HfRhPdZn (I-4m2) by mBEEF => density of states within about 0.2 eV of the Fermi level 0.288 states/eV per atom, mean Fermi velocity 6.951 10⁵ m/s
YAu2AgGa2 (P-3m1) by r2SCAN meta-GGA => density of states within about 0.2 eV of the Fermi level 0.441 states/eV per atom, Drude plasma energy (mean over directions) 6.012 eV, Drude plasma energy (in the basal plane) 6.186 eV, Drude plasma energy (along c) 5.646 eV, resistivity times mean free path, ρλ (mean over directions) 11.05 10⁻¹⁶ Ω m², resistivity times mean free path, ρλ (in the basal plane) 10.69 10⁻¹⁶ Ω m²
V3TiC4 (Cmmm) by LDA (VWN) => density of states within about 0.2 eV of the Fermi level 0.504 states/eV per atom
MgLaAu2Zn2 (P-3m1) by r2SCAN meta-GGA => density of states within about 0.2 eV of the Fermi level 0.563 states/eV per atom